When CuHg₂AlS₄ [I4̄2m, #121] is calculated with DFT (r2SCAN), the relative mass loss Δm/m0 for the first S removal step is 10.3 %. We ran r²SCAN+rVV10 on RhPS [P2₁3, #198] and found that its relative mass loss Δm/m0 for the first S removal step is 19.3 %.